DFT results

monoclinic HfO2 in P21/c, F on O's site next to interstitial H, on the O site with 4 Hf neighbours at a mean 2.20 Å, net spin 1 μB at charge -1 and 0 μB at charge -2, in a metastable form at charge -1 by HSE06 hybrid DFT (remark: it has rearranged away from the named sites; one charge is never the lowest (negative U); such values missed their lab check) -> structural relaxation energy of the q = -1 state from the atomic positions of the q = -2 state 0.97 eV, Huang–Rhys factor S for relaxation in charge state -1 from the geometry of charge state -2 30, effective mode energy in charge state -1, one-dimensional -1/-2 configuration coordinate 25 meV, structural relaxation energy of the q = -2 state from the atomic positions of the q = -1 state 0.83 eV, Huang–Rhys factor S for relaxation in charge state -2 from the geometry of charge state -1 24, effective mode energy in charge state -2, one-dimensional -1/-2 configuration coordinate 26 meV
initially bare TiN(100), after adsorbing 8.4 O per nm², 0.71 nm² cell by r²SCAN+rVV10 (remark: a rebuilt layer, which a real surface needn't reach; the slab may be too thin) -> mean Bader charge of added O bonded to 2 Ti -1.10 e, mean O-Ti bond length for added O bonded to 2 Ti 1.834 angstrom